DFT results

According to r2SCAN+rVV10, the (1-10) facet of AgCd₄GdHg₆Se₈Te₄ (P1) has a surface energy of 0.30 J/m^2. According to r2SCAN+U, the (1-10) facet of Cr₅Mn₂O₁₂Sb (P-1) has a surface energy of 1.31 J/m^2. According to r2SCAN+rVV10, the (232) facet of Br₁₈Cs₆InPb₅ (P1) (remark: perhaps lowered by a distortion) has a surface energy of 0.24 J/m^2. At the DFT-r2SCAN level, the (11-1) facet of Al₃BN₄ (Cm) shows a surface energy of 1.91 J/m^2. According to DFT-r2SCAN, the (113) facet of B₆V₅ (Pmma) has a surface energy of 3.20 J/m^2. At the r2SCAN+rVV10 level, the (11-21) facet of CsPtRb (P6₃/mmc) (remark: perhaps lowered by a distortion) shows a surface energy of 0.38 J/m^2. At the DFT-r2SCAN level, the (100) facet of C₂ScW (Fd-3m) shows a surface energy of 1.32 J/m^2. At the r2SCAN+rVV10 level, the (210) facet of rubidium perrhenate (Pnma) shows a surface energy of 0.24 J/m^2. At the DFT-r2SCAN level, the (211) facet of BePt (P2₁3) shows a surface energy of 1.91 J/m^2. According to DFT-r2SCAN, the (010) facet of N₂TaTi₃ (Cmcm) has a surface energy of 2.68 J/m^2. At the DFT-r2SCAN level, the (001) facet of As₃SbSi₄V₄ (P4mm) shows a surface energy of 0.91 J/m^2. At the DFT-r2SCAN level, the (0001) surface of Hf2Zr5B4N4 (R-3m) shows a surface energy of 2.06 J/m^2.